Calculations on tetragonal ZrTaNb2N4 [P4mm] with PBEsol yield a lowest optical-branch frequency at the BZ center (negative for an imaginary mode) of 69.82 1/cm.
With r²SCAN, we obtain for tetragonal Na2TlNbO4 [I-42m] (biaxially strained by -3% in the (001) plane, cell otherwise fixed) a calculated band gap E_g of 3.77 eV.